Q: What does MACE-MPA-0 (machine-learned potential) give for trigonal AlGa2PAs2 in P3m1, No. 156 (+1% biaxial strain parallel to (0001))?
A: The E_strain is 2.245 meV per atom and the mean biaxial stress (tension positive) is 1.570 GPa.

Task: estimate the vdW-DF-cx result for Co2RhNiP2 in P-62m (at 10 GPa) (remark: doubtful).
Answer: DOS near EF (about ±0.4 eV) 0.783 states/eV per atom

Q: What does GGA-PBE give for TaNbO5 in P21/m (+1.12% shear strain between [010] and [100])?
A: The electron band mass is 0.65 mₑ.

Task: estimate the vdW-DF result for BaSrZr2O6 in Pmm2.
Answer: electron band mass 0.58 mₑ